Simulation summary

Calculations on Pb₆SeTe₅ in C2/m with DFT (PBEsol) (remark: without LO-TO splitting) yield a highest Γ-point phonon frequency of 112 1/cm.
Calculations on A15 Mo₃Sn (-2% biaxial strain in the (001) plane) with HSE06 hybrid DFT (remark: without LO-TO splitting) yield a highest Γ-point phonon frequency of 273 1/cm.